First-principles data

With PET-MAD-S 1.6 (machine-learned potential), we obtain for monoclinic TiZrZnMgN4 (P2/m, #10) a volume of 10.6 A^3/atom.
Calculations on hexagonal Ag5Mg (P-62m, #189) with HSEsol yield a volume of 17.1 A^3/atom.
With DFT-r2SCAN, we obtain for Co4Zn (I4/m) (at 4 GPa) a volume of 11.0 A^3/atom.
With LDA+U, we obtain for orthorhombic CdZnTe2 (Pmc2_1, #26) a volume of 29.9 A^3/atom.